## melt-quenched amorphous InGaZnO<sub>4</sub> (quench rate 270 K/ps), In atom (neighbours O at 2.04, 2.10, 2.23, 2.29, 2.33 and 2.63 Å; nearest metal Ga at 2.92 Å; 3.8 Å from the defect) at an O vacancy (charge +2; the missing O was bonded to 1 In, 1 Ga and 1 Zn; nearest metals Ga at 1.7 Å, Zn at 2.4 Å, In at 2.9 Å, Zn at 3.1 Å and In at 3.6 Å)
r2SCAN ΔSCF results
remark: not checked against measurements; a learned potential made the glass; the structure isn't a minimum in HSE06; without the cell's charged background, about 0.2 eV higher per unit of positive charge
In 3d binding energy relative to the average for indium in the defect-free film: 0.33 eV

## amorphous In-Ga-Zn oxide (In:Ga:Zn = 4:1:1), In atom (neighbours O at 2.16, 2.20, 2.20, 2.31 and 2.44 Å; H at 1.86 Å; nearest metal In at 3.09 Å; 1.86 Å from the defect) at interstitial H (charge -1; as H on metal; nearest metals In at 1.9 Å, In at 2.2 Å, In at 2.5 Å, In at 2.6 Å and Zn at 3.2 Å)
LAK ΔSCF on r2SCAN geometries results
remark: not checked against measurements; a learned potential made the glass; usually not the lowest form at this charge; includes a lasting rearrangement of the glass; without the cell's charged background, about 0.2 eV higher per unit of positive charge
In 3d binding energy relative to the average for indium in the defect-free film: 0.16 eV

## amorphous InGaO_x (In/Ga = 2/1), In atom (neighbours O at 2.15, 2.21, 2.24, 2.34, 2.35 and 2.57 Å; H at 1.81 Å; nearest metal In at 2.89 Å; 1.81 Å from the defect) at interstitial H (charge -1; as H on metal; nearest metals In at 1.8 Å, In at 2.2 Å, In at 2.5 Å, In at 3.0 Å and In at 3.2 Å)
r2SCAN ΔSCF results
remark: not checked against measurements; a learned potential made the glass; usually not the lowest form at this charge; includes a lasting rearrangement of the glass; without the cell's charged background, about 0.2 eV higher per unit of positive charge
In 3d binding energy relative to the average for indium in the defect-free film: 0.16 eV

## bixbyite In<sub>2</sub>O<sub>3</sub>, O self-interstitial (O<sub>i</sub>), charge +2, atom: In with 5 O at 2.06 to 2.20 Å, 4.3 Å from the defect
PBEsol ΔSCF on r2SCAN geometries results
remark: such values missed their lab check, which had only other elements
In 3d XPS chemical shift vs. the equivalent site in the defect-free crystal: 0.89 eV
In 3d core-level shift with respect to the site-averaged pristine bulk value: 0.90 eV

## non-crystalline In–Ga–Zn oxide with [In]:[Ga]:[Zn] = 5:1:6, In atom (neighbours O at 2.06, 2.09, 2.15, 2.17 and 2.19 Å; nearest metal Zn at 2.98 Å; 2.52 Å from the defect) at interstitial H (charge +1; as a hydroxyl; nearest metals In at 2.5 Å, In at 2.7 Å, In at 2.7 Å, Zn at 2.8 Å and Zn at 3.0 Å)
HSE06 ΔSCF on r2SCAN geometries results
remark: not checked against measurements; a learned potential made the glass; without the cell's charged background, about 0.2 eV higher per unit of positive charge
In 3d binding energy relative to the average for indium in the defect-free film: 0.19 eV

## amorphous In-Ga-Zn oxide (In:Ga:Zn = 5:1:3), In atom (with a share of the trapped electrons; neighbours O at 2.11, 2.23, 2.27 and 2.43 Å; nearest metal In at 2.82 Å; 4.17 Å from the defect) at interstitial H (charge -1; as a hydroxyl; nearest metals In at 2.4 Å, In at 2.6 Å, In at 2.6 Å, Ga at 2.7 Å and In at 3.0 Å)
HSE06 ΔSCF on r2SCAN geometries results
remark: not checked against measurements; a learned potential made the glass; the structure isn't a minimum in HSE06; it may ionize in a larger cell; metals trap two of the electrons, and in HSE06 such forms are almost never as stable as charge +1; without the cell's charged background, about 0.2 eV higher per unit of positive charge
In 3d binding energy relative to the average for indium in the defect-free film: -0.48 eV

## non-crystalline In–Ga–Zn oxide with [In]:[Ga]:[Zn] = 2:1:1, In atom (neighbours O at 2.05, 2.07, 2.19, 2.19 and 2.35 Å; nearest metal In at 3.21 Å; 2.08 Å from the defect) at an O vacancy (charge +2; the missing O was bonded to 1 In and 2 Ga; nearest metals In at 2.1 Å, Ga at 2.6 Å, Ga at 2.7 Å, Zn at 3.2 Å and In at 3.3 Å)
HSE06 ΔSCF on r2SCAN geometries results
remark: not checked against measurements; a learned potential made the glass; without the cell's charged background, about 0.2 eV higher per unit of positive charge
In 3d binding energy relative to the average for indium in the defect-free film: 0.78 eV

## amorphous InGaO_x (In/Ga = 1/5), In atom (neighbours O at 2.07, 2.12, 2.13, 2.14, 2.26 and 2.64 Å; nearest metal Ga at 3.03 Å; 2.43 Å from the defect) at interstitial H (charge +1; as a hydroxyl; nearest metals In at 2.4 Å, Ga at 2.5 Å, In at 2.6 Å, Ga at 3.0 Å and Ga at 3.4 Å)
r2SCAN ΔSCF results
remark: not checked against measurements; a learned potential made the glass; without the cell's charged background, about 0.2 eV higher per unit of positive charge
In 3d binding energy relative to the average for indium in the defect-free film: 0.00 eV